{"formula": "Ta(CH3NCH2)(N(CH3)2) adsorbed on N-terminated ε-TaN(10-11)", "xc": "rev-vdW-DF2", "minimum adsorbate–surface Ta–N distance [angstrom]": 2.31, "shortest adsorbate-surface Ta-Ta bond length [angstrom]": 2.77, "minimum adsorbate–surface C–Ta distance [angstrom]": 2.66, "minimum adsorbate–surface N–Ta distance [angstrom]": 2.19, "Ta–C bond distance in the adsorbate [angstrom]": 2.18, "Ta–N bond distance in the adsorbate [angstrom]": 2.15}